Computed values

1. Sb3O7 in Imma, no. 74: HSE06 calculated band gap 0.00 eV
2. Cr2MnGa in Imm2, no. 44: r2SCAN calculated band gap 0.00 eV
3. TlInCl4 in I41/amd, no. 141: HSE06 calculated band gap 4.51 eV
4. LiNi4Al3 in P4/mmm, no. 123: r2SCAN calculated band gap 0.00 eV
5. MnSn3(PO4)4 in Pm: HSE06 calculated band gap 2.16 eV
6. LaPt6B2 in P6/mmm: r2SCAN calculated band gap 0.00 eV
7. BaCrIO6 in P312: HSE06 calculated band gap 3.55 eV
8. Li4PdCrO6 in C2, no. 5: HSE06 calculated band gap 2.40 eV
9. LiTl2AlF6 in Fm-3m, no. 225: HSE06 calculated band gap 5.51 eV
10. K2HgZn2Se4 in C2/m, no. 12: HSE06 calculated band gap 1.49 eV
11. copper niobate in C2, no. 5: HSE06 calculated band gap 3.15 eV; vs measured: CuNb2O6 (phase not stated): band gap 1.9 eV (powder, p-type, solution combustion synthesis, calcined at 600 C)
12. K2Cu3As4O12 in C2/m, no. 12: HSE06 calculated band gap 3.58 eV
13. FrBiO2 in C2/c, no. 15: HSE06 calculated band gap 3.43 eV
14. CsAgRhF6 in P312, no. 149: HSE06 calculated band gap 1.61 eV
15. potassium iodate in R3, no. 146: r2SCAN calculated band gap 3.37 eV; vs measured: KIO3 (P1): optical gap 4.02 eV (single crystal, 298 K, optical absorption edge)
16. SrY2Te4 in Cmcm, no. 63: r2SCAN+rVV10 calculated band gap 0.75 eV